Calculated properties

With HSE06 hybrid DFT, we obtain for Ti3MoSi2 (Fmm2) a N(E) within ~0.2 eV of EF of 0.571 states/eV per atom.
With HSE06 hybrid DFT, we obtain for Na2CaZnF6 (Fm-3m) an electron effective mass m* of 0.57 m₀.
With PBEsol+SOC, we obtain for Mg3ZrIr4 (P4/mmm) (lattice parameters set to Mg3TaIr4 values) a N(E) within ~0.2 eV of EF of 0.387 states/eV per atom.
With DFT (PBEsol), we obtain for MgZr2Rh (P4mm) (at p = 1.5 GPa) (remark: without LO-TO splitting) a highest phonon wavenumber at q = 0 (without LO–TO splitting) of 291 cm-1.
Calculations on VTa2NbC4 (Cmmm) with HSE06 hybrid DFT yield a N(E) within ~0.2 eV of EF of 0.314 states/eV per atom.
Calculations on Hf4VS6Se4 (P3m1) with r2SCAN+D3(BJ)-ATM yield an enthalpy of formation of -1.57 eV per atom.
With r2SCAN meta-GGA, we obtain for PbSnSSe (R3m) an average volume per atom of 27.2 Å^3/atom.
Calculations on LiSc2NbO6 (R3) ((0001) plane strained biaxially by +1.5%) with MACE-MPA-0 (machine-learned potential) yield a strain-induced change in total energy of 4.600 meV atom⁻¹ and a mean in-plane stress (negative in compression) of 4.025 GPa.
Calculations on ZnHg4S4Te (I-4) with DFT (PBEsol) yield an average volume per atom of 25.5 Å^3/atom.
Calculations on SbRh3 (Pm-3m) ((001) plane strained biaxially by +1.2%) with HISS (remark: without LO-TO splitting) yield a highest phonon wavenumber at q = 0 (without LO–TO splitting) of 254 cm-1.
With rVV10, we obtain for InScSeTe2 (R-3m) a lowest optical phonon frequency at Γ (imaginary shown as negative) of -31.25 cm-1.
Calculations on Mn2RhB2 (Cmmm) with PBEsol+SOC yield a net magnetization of 1.11 μB/atom.
With vdW-DF3-opt2, we obtain for InAl3P2Sb2 (Cm) ((001) plane strained biaxially by -1%) a calculated bandgap energy of 0.90 eV.
With HSE06 hybrid DFT, we obtain for Ba5P4 (Cmce) a calculated bandgap energy of 1.56 eV.
With r2SCAN meta-GGA, we obtain for Ba2HfMnO6 (Fm-3m) (remark: not the ground state) a mass per unit volume of 7.689 g/cm³, a mean nearest-neighbour (NN) spacing of 2.134 Å, an a of 8.051 Å and a ⟨d⟩ from the Hf site to its 6 NNs of 2.089 Å.
With PET-OMat-S+D3(BJ) (machine-learned potential), we obtain for Co2SbAsS2 (P21) (+3% [001] uniaxial strain, lateral dimensions fixed) a lowest optical phonon frequency at Γ (imaginary shown as negative) of 116.5 cm-1.